{"compound": "GaN(0001) carrying 0.75 F per outermost Ga atom, with 2.9 N/nm² each replaced by 3 F", "system": "1.05 nm² cell", "method": "r2SCAN+rVV10", "remark": "a rebuilt layer, which a real surface needn't reach; from a provisional projection; the polar slab has an unscreened field", "mean ICOHP of the intact back bonds to F before the modification (lifted surface Ga bonded to 3 F of the added atoms) [eV]": -4.22, "mean ICOHP of the intact back bonds to F after the modification (lifted surface Ga bonded to 3 F of the added atoms) [eV]": -4.41}